First-principles data

monoclinic Mo2W3Ta2 in C2/m
functional: r2SCAN meta-GGA
magnitude of e²qQ/h at the Mo site: 0.781 MHz
highest NQR transition frequency for Mo: 0.234 MHz

triclinic C30H40N2O2S4 in P-1
functional: r2SCAN+rVV10
electric field gradient V_zz at O: -13.9 ×10²¹ V/m²
oxygen electric field gradient (EFG) asymmetry parameter: 0.37
magnitude of e²qQ/h at the O site: 8.62 MHz
highest NQR transition frequency for O: 2.52 MHz
electric field gradient V_zz at N: -7.39 ×10²¹ V/m²
nitrogen electric field gradient (EFG) asymmetry parameter: 0.18

monoclinic Ta6MgC3S6 in C2/m
functional: r2SCAN meta-GGA
shear modulus μ: 66.9 GPa
Young's modulus of elasticity: 166 GPa
transverse contraction ratio: 0.24
mass density: 8.72 g/cc
modulus of hydrostatic compression: 99.8 GPa
A^U: 1.1

tetragonal In3Pt4Sr2Ge in P-4m2
functional: r2SCAN meta-GGA
free-carrier plasma energy without interband screening: 4.27 eV
minimum unscreened plasma energy over polarizations: 2.80 eV
lowest plasmon energy: 11.12 eV
quasi-static Q_LSPR (−ε_1/ε_2) at 633 nm: 0.74
total solar absorptance of an opaque surface: 34 %
luminous transmittance T_lum for a 10 nm thin film: 36 %

tetragonal Zn3CrHf4 in P4/mmm
functional: r2SCAN+SOC
Cr orbital moment for magnetization along the c axis: -0.063 μB
m_L(Cr) with spins along the a direction: -0.066 μB

trigonal Rh2CrO6 in P-31m
functional: HSE06 hybrid DFT
theoretical VBM–CBM gap: 0.00 eV

TiAu3Zn in C2/m
functional: r2SCAN meta-GGA
Fermi-level DOS including spin-orbit effects: 0.40 per eV per atom

triclinic Al2MgB28 in P1
functional: r2SCAN meta-GGA
heat of formation: -0.11 eV per atom

hexagonal GaNi4La in P-6m2
functional: r2SCAN meta-GGA
shortest Ni–Ni distance: 2.41 Å
shortest Ni–Ga distance: 2.45 Å
shortest La–Ga distance: 2.97 Å

trigonal CdLiKS2 in P3m1
functional: r2SCAN meta-GGA
CBM effective mass: 0.26 m_0

hexagonal HgP2 in P6_3/mmc
functional: r2SCAN+rVV10
Pugh's ductility index (B/G): 1.78
longitudinal speed of sound: 3.01 km s⁻¹
transverse sound velocity: 1.70 km s⁻¹
average sound velocity: 1.90 km s⁻¹
Debye temperature (Θ_D): 200 K
κ_L,min: 0.45 W m-1 K-1

tetragonal Mg5Ca2P3N2 in I4/mmm
functional: r2SCAN meta-GGA
PDOS(E_F) of calcium 3d orbitals per eV per atom of Ca: 0.11
PDOS(E_F) of phosphorus 3p orbitals per eV per atom of P: 0.90
PDOS(E_F) of nitrogen 2p orbitals per eV per atom of N: 0.51

rhombohedral Cu3MgO6H6Cl2 in R-3m
functional: r2SCAN shifted to the HSE06 gap
static index of refraction (electronic only): 1.77
electronic contribution to the dielectric constant: 3.13
refractive index at a wavelength of 589 nm: 1.81
zero-frequency electronic birefringence Δn(0): 0.095
optical birefringence at 589 nm: 0.118
Abbe value: 26

CaMg6Cu6 in Immm
functional: r2SCAN meta-GGA
C44: 17.4 GPa
C55: 33.3 GPa
C66: 20.3 GPa

triclinic RbSbF5 in P1
functional: r2SCAN meta-GGA
distance to the convex hull: 29 meV per atom
atomisation energy per atom: 3.84 eV per atom
mass density: 3.96 g/cc
heat of formation with spin-orbit effects included: -2.732 eV per atom

hexagonal ZrHfCTe in P6_3mc
functional: r2SCAN meta-GGA
magnitude of e²qQ/h at the Zr site: 12.8 MHz
highest NQR transition frequency for Zr: 3.84 MHz
electric field gradient V_zz at C: 0.13 ×10²¹ V/m²
carbon electric field gradient (EFG) asymmetry parameter: 0.00
electric field gradient V_zz at Te: 11.8 ×10²¹ V/m²
tellurium electric field gradient (EFG) asymmetry parameter: 0.00

hexagonal RuVP in P-62m
functional: r2SCAN meta-GGA
average atomic basin volume of vanadium from Bader analysis: 9.9 Å^3
average atomic basin volume of ruthenium from Bader analysis: 15.1 Å^3
average atomic basin volume of phosphorus from Bader analysis: 14.7 Å^3

tetragonal Bi2Ni4Zr3Sb2 in I-42m
functional: r2SCAN meta-GGA
rate of change of the band gap with pressure: 10.0 meV/GPa
theoretical volume deformation potential of the band gap a_V: -1.10 eV
theoretical volume deformation potential of the minimum direct band gap: -0.95 eV
modulus of hydrostatic compression: 110 GPa

Ba6O5F in C2/m
functional: r2SCAN meta-GGA
mean Bader charge on barium atoms: 1.39 e
mean Bader charge on oxygen atoms: -1.49 e
mean Bader charge on fluorine atoms: -0.89 e

MgTi2Fe8Ga in R3m
functional: r2SCAN meta-GGA
average atomic basin volume of magnesium from Bader analysis: 5.4 Å^3
average atomic basin volume of titanium from Bader analysis: 11.0 Å^3
average atomic basin volume of iron from Bader analysis: 14.3 Å^3
average atomic basin volume of gallium from Bader analysis: 15.1 Å^3

orthorhombic IrRhPdS4 in Imma
functional: r2SCAN meta-GGA
free-carrier plasma energy without interband screening: 2.48 eV
minimum unscreened plasma energy over polarizations: 2.35 eV
lowest plasmon energy: 21.70 eV
total solar absorptance of an opaque surface: 57 %
luminous transmittance T_lum for a 10 nm thin film: 33 %
spectral width of the hyperbolic regime: 0.00 eV

monoclinic YbKP2O7 in P2_1/c
functional: r2SCAN meta-GGA
E_VBM − E_VBM(opposite spin): 0.45 eV
E_CBM(opposite spin) − E_CBM: 4.44 eV

tetragonal Al5CuPd4 in P4/mmm
functional: r2SCAN meta-GGA
electric field gradient V_zz at Cu: -1.99 ×10²¹ V/m²
copper electric field gradient (EFG) asymmetry parameter: 0.00
magnitude of e²qQ/h at the Cu site: 10.6 MHz
highest NQR transition frequency for Cu: 5.29 MHz

monoclinic Pt7Ni5 in Pm
functional: HSE06 hybrid DFT
theoretical VBM–CBM gap: 0.00 eV